Simulation summary

optB88-vdW predicts that AgY (space group Pm-3m, #221) (remark: without LO-TO splitting) has a maximum zone-center phonon frequency (no LO-TO splitting) of 117 1/cm.

DFT (r2SCAN) predicts that cubic perovskite potassium trifluoronickelate ((001) in-plane biaxial strain of +1.5%) (remark: not the ground state; without LO-TO splitting) has a maximum zone-center phonon frequency (no LO-TO splitting) of 463 1/cm. As measured, unstrained KNiF3 (cubic perovskite, Pm-3m) has a highest zone-centre phonon of 458 cm⁻¹ (highest of three infrared-active f1u modes, infrared absorption).

DFT (PBEsol) predicts that ordered Ge0.5Si0.5O2 (space group Cmmm, #65) (uniaxial strain ε = -1.2% along [001]) (remark: without LO-TO splitting) has a maximum zone-center phonon frequency (no LO-TO splitting) of 878 1/cm.

Stillinger-Weber (force field) gives ZnHg2STe2 (space group P3m1) (remark: without LO-TO splitting) a maximum zone-center phonon frequency (no LO-TO splitting) of 391 1/cm.

PET-OMat-S (machine-learned potential) gives BCPd4 (space group I422, #97) (remark: without LO-TO splitting) a maximum zone-center phonon frequency (no LO-TO splitting) of 225 1/cm.

DFT (PBE) predicts that stannic selenide (space group I-42d, #122) (at the lattice parameters of GeSe2) (remark: without LO-TO splitting) has a maximum zone-center phonon frequency (no LO-TO splitting) of 247 1/cm.

PET-MAD-S 1.6+D3(BJ) (machine-learned potential) gives ordered In0.5Ga0.5S (space group R3m, #160) (remark: without LO-TO splitting) a maximum zone-center phonon frequency (no LO-TO splitting) of 330 1/cm.

SevenNet-0 (machine-learned potential) predicts that ordered In0.75Ga0.25P (space group P-43m, #215) (at the lattice parameters of In3GaAs4) (remark: without LO-TO splitting) has a maximum zone-center phonon frequency (no LO-TO splitting) of 264 1/cm.